First-principles data

Calculations on a neutral Si vacancy (next to 2 Si, 2 Ti and 2 V) in TiTa2VSi8 (C2) (cell size N_atoms = 36) with WC yield a DOS within ~0.4 eV of EF of 0.423 states/eV per atom.
With TM, we obtain for O substituting for F in AgF3 (Im-3) (1 in 24) a DOS within ~0.4 eV of EF of 0.372 states/eV per atom.
With DFT-r2SCAN, we obtain for neutral H at an interstitial site in Nb2Mo3 (P4/mmm) (cell size N_atoms = 40) a DOS within ~0.4 eV of EF of 0.551 states/eV per atom.
With DFT-r2SCAN, we obtain for a neutral Ge vacancy in Mn5B2Ge (Fmmm) (32-atom cell) a DOS within ~0.4 eV of EF of 0.501 states/eV per atom, a spin polarization near the Fermi level of 13.54 %, a total spin magnetic moment of the cell of 39.71 μ_B and a maximum spin magnetic moment on a single atom of 2.843 μ_B.
With DFT-r2SCAN, we obtain for Sr3Cu9Al2 (C2/m) a DOS within ~0.4 eV of EF of 0.423 states/eV per atom.
With DFT-r2SCAN, we obtain for Fe at the Mn position in V2MoMn (Fm-3m) (1 in every 8 substituted) a DOS within ~0.4 eV of EF of 0.591 states/eV per atom.
With DFT-PBEsol, we obtain for a neutral Zn-on-Au antisite defect in Zr2AuZn (P4/mmm) (cell size N_atoms = 32) a DOS within ~0.4 eV of EF of 0.940 states/eV per atom.
Calculations on Pt8Au (I4/mmm) with TASK yield a DOS within ~0.4 eV of EF of 1.374 states/eV per atom.
Calculations on Hf at the K position in KAg2 (P63/mmc) (1 in every 12 substituted) with DFT-PBEsol yield a DOS within ~0.4 eV of EF of 0.376 states/eV per atom.
Calculations on CaMgY2Au4 (R-3m) with rev-vdW-DF2 yield a DOS within ~0.4 eV of EF of 0.565 states/eV per atom.
Calculations on Sn at the Ge position (5-fold site) in ThIr2Ge2 (Cmme) (1 in every 12 substituted) with r²SCAN+rVV10 yield a DOS within ~0.4 eV of EF of 0.465 states/eV per atom.
Calculations on P substituting for S (site 4 of 5) in Hf2TaS5Te (P3m1) (1 in 20) with DFT-r2SCAN yield a DOS within ~0.4 eV of EF of 0.358 states/eV per atom.
Calculations on LaScTi2O6 (R3) with DFT (LDA) yield a DOS within ~0.4 eV of EF of 0.574 states/eV per atom, a spin polarization near the Fermi level of 51.66 % and a maximum spin magnetic moment on a single atom of 0.908 μ_B.
Calculations on a neutral Mg vacancy (12-fold site) in SrMg6Au4 (P-6m2) (33-atom cell) with DFT-HSE06 yield a DOS within ~0.4 eV of EF of 0.358 states/eV per atom.
With DFT-r2SCAN, we obtain for La2AgAuSi2 (C2/m) a DOS within ~0.4 eV of EF of 0.463 states/eV per atom, an isotropic shear modulus μ (Hill approximation) of 44.44 GPa, a VRH Young's modulus of 113.9 GPa, a polycrystalline Poisson's ratio ν (Hill average) of 0.282, a longitudinal wave speed cL in a polycrystal of 4.410 km/s and an isotropic aggregate VS of 2.432 km/s.
Calculations on Ag at the Mg position in MgScCu4 (F-43m) (doped with 12.5% silver) with DFT-HSE06 yield a DOS within ~0.4 eV of EF of 0.377 states/eV per atom.